crystal; system; functional; remark; transition level below conduction band (+1/0) [eV]; transition level below conduction band (0/-1) [eV]; transition level above valence band (+1/-1) [eV]; transition level above valence band (+1/0) [eV]; transition level above valence band (0/-1) [eV]
N occupying the oxygen site in a-InGaZnO4 cooled from the melt at 3 K/ps; original O-site coordination: Ga, Zn and In at 1.82, 1.91 and 2.07 Å, respectively; HSE06 (relaxed in HSE06); "a learned potential made the glass; not checked against measurements, and a related check on crystals missed; one site in one model"; 0.96; 0.33; 1.99; 1.68; 2.31